Simulation summary

ilmenite NaSbO3 (R-3), +1% biaxial strain in the (0001) plane / DFT-PBEsol (remark: without LO-TO splitting) / top optical phonon: 630 cm⁻¹
Au2Mn (#139), at 15 gigapascals / DFT-PBE (remark: without LO-TO splitting) / top optical phonon: 215 cm⁻¹
Be5Zn (#191) / PET-OMAD-S (machine-learned potential) (remark: without LO-TO splitting) / top optical phonon: 847 cm⁻¹
HfSi2Ta (#59) / MACE-MPA-0 (machine-learned potential) (remark: without LO-TO splitting) / top optical phonon: 383 cm⁻¹
BrCl3Li4 (#65), -3% [100] uniaxial strain, lateral dimensions fixed / DFT-PBE (remark: without LO-TO splitting) / top optical phonon: 407 cm⁻¹
HfPtSe4 (#10) / PET-OMAD-S+D3(BJ) (machine-learned potential) (remark: without LO-TO splitting) / top optical phonon: 232 cm⁻¹
AgY (#63) / DFT-PBEsol (remark: without LO-TO splitting) / top optical phonon: 162 cm⁻¹
Pb5STe4 (I4/mmm) / GFN1-xTB (tight binding) (remark: without LO-TO splitting) / top optical phonon: 263 cm⁻¹